tetragonal Pt₂Si (100) on tetragonal Ba₂ZnN₂ (001)
functional: r²SCAN+rVV10
remark: this method failed a lab check: work of separation
work per unit area to separate the interface into two free surfaces: 1.14 J m⁻²

amorphous Be2Ga2O5 on 4H-SiC
functional: r²SCAN with hybrid band edges
remark: a learned potential made the glass
hole barrier height: 2.873 eV